First-principles data

HSE06 predicts that NbAg4 in I4/m has a lowest optical phonon frequency at Γ (imaginary shown as negative) of 112.1 1/cm.
r²SCAN gives Cd5MgS4Te2 in Pmm2 an enthalpy of formation of -0.82 eV per atom.